DFT results

tetragonal MnFe2Ni9 (P4/mmm), under biaxial strain of -1.5% in the (110) plane by revPBE -> DOS near EF (about ±0.4 eV) 0.786 states/eV per atom, spin polarization near EF -34.20 %, maximum spin magnetic moment on a single atom 3.153 μ_B
Mn6RuPtO2 (P4/mmm) by WC -> magnetic moment per atom 1.86 Bohr magnetons per atom
monoclinic SnReSe4 (P2/m), at 1.5 GPa by rev-vdW-DF2 -> V/N 22.2 Å³ per atom
trigonal NbWS3Te (P3m1), under biaxial strain of -3% in the (0001) plane by PBE+D3(BJ) -> V/N 18.4 Å³ per atom